Simulation summary

MgK2Te2 (space group Ibam, no. 72); r2SCAN+rVV10; heat of formation: -1.23 eV per atom